First-principles data

NbAl₃ in I4/mmm, No. 139, N at an interstitial site, most favorable position, N surrounded by 5 Al and 1 Nb atoms, supplied by NH₃ decomposition with H₂ evolution by r2SCAN (remark: not checked against measurements) -> E_sol (no ZPE) 1.69 eV, E_sol (with ZPE) 1.27 eV
Ni_i in amorphous ZrSiO₄, q = +2, EF = Eg/2 above the VBM, average of the lowest-energy sites of all cells by r2SCAN (remark: not checked against measurements; a learned potential made the glass) -> E_sol (ref. bulk Ni) 0.28 eV, insertion energy relative to an isolated Ni atom -4.31 eV
an extra Mn atom in hydrogenated amorphous silicon nitride (SiN:H) with 20% H, charge +3, Fermi level at mid-gap, mean over cells' lowest sites by PBEsol on r2SCAN geometries (remark: not checked against measurements; the glass is a bond-switching model; the guest binds to a flaw of the glass in some cells) -> E_sol (ref. bulk Mn) 4.66 eV, insertion energy relative to an isolated Mn atom 0.11 eV
TaN in P-62m, B trapped at a vacancy of Ta, the lowest of the inequivalent Ta sites, B next to 2 N, including the vacancy's formation, B taken from B2H6 with release of H2, removed Ta referred to the pure element by PBEsol on rescaled r2SCAN geometries (remark: not checked against measurements) -> E_sol (no ZPE) 3.99 eV, ZPE-corrected solution energy (ZPE from r2SCAN) 3.66 eV
WSi₂ in I4/mmm, No. 139, Os incorporated on the Si sublattice, Δμi ≤ 0 and vacancy E_f ≥ 0 as the only bounds on the rich limits, no limits from other compounds by RPBE on r2SCAN geometries (remark: not checked against measurements; may not be converged with the cell's size) -> heat of solution of bulk osmium at the W-rich limit 2.98 eV, heat of solution of bulk osmium at the Si-rich limit 3.43 eV
MoP in P-6m2, No. 187, Si incorporated on the P sublattice, Δμi ≤ 0 and vacancy E_f ≥ 0 as the only bounds on the rich limits, no limits from other compounds by RPBE on r2SCAN geometries (remark: not checked against measurements) -> heat of solution of bulk silicon at the Mo-rich limit -0.63 eV, heat of solution of bulk silicon at the P-rich limit 0.63 eV
OsAl in Pm-3m, V on Os's site by RPBE on r2SCAN geometries (remark: not checked against measurements) -> solution energy of V relative to bulk V and bulk Os 0.34 eV
MoSi2 in I4/mmm, Fe on Mo's site, rich limits set by the pure elements or spontaneous vacancies, ignoring other compounds by optB86b-vdW on r2SCAN geometries (remark: not checked against measurements; may not be converged with the cell's size) -> heat of solution of bulk iron at the Mo-rich limit 1.35 eV, heat of solution of bulk iron at the Si-rich limit -0.03 eV
NbB₂ in P6/mmm, No. 191, K incorporated on the Nb sublattice by optB86b-vdW on r2SCAN geometries (remark: not checked against measurements) -> solution energy of K relative to bulk K and bulk Nb 4.98 eV
RhSi in Pnma, Sb on Rh's site by optB86b-vdW on r2SCAN geometries (remark: not checked against measurements) -> solution energy of Sb relative to bulk Sb and bulk Rh 3.90 eV
NbSi2 in P6222, La on Nb's site by PBEsol on r2SCAN geometries (remark: not checked against measurements) -> solution energy of La relative to bulk La and bulk Nb 4.11 eV
Nb₂N in P-31m, No. 162, Y incorporated on the Nb sublattice by optB86b-vdW on r2SCAN geometries (remark: not checked against measurements) -> solution energy of Y relative to bulk Y and bulk Nb 0.44 eV
Ti2N in P42/mnm, interstitial B, most stable site, B taken from B2H6 with release of H2 by RPBE on rescaled r2SCAN geometries (remark: not checked against measurements) -> E_sol (no ZPE) 0.73 eV, ZPE-corrected solution energy (ZPE from r2SCAN) 0.41 eV
Ti₂AlC in P6₃/mmc, No. 194, Be incorporated on the Al sublattice by r2SCAN (remark: not checked against measurements) -> solution energy of Be relative to bulk Be and bulk Al 1.63 eV
Ni₂Al₃ in P-3m1, No. 164, W incorporated on the Al sublattice, most stable of the symmetry-inequivalent sites by PBEsol on r2SCAN geometries (remark: not checked against measurements) -> solution energy of W relative to bulk W and bulk Al 2.51 eV
ZrC in Fm-3m, No. 225, Cd incorporated on the C sublattice by optB86b-vdW on r2SCAN geometries (remark: not checked against measurements) -> heat of solution of cadmium (references: bulk Cd, diamond-phase carbon) 5.01 eV